First-principles data

With PET-OMat-S (machine-learned potential), we obtain for the point defect In(Mg) in tetragonal MgGa2 (space group #139) (site fraction 1/9) a ΔE_sub of 0.29 eV. Calculations on monoclinic ScBiSe3 (space group #11) with GGA-PBEsol yield a directionally averaged hole effective mass (harmonic mean) of 0.455 m₀.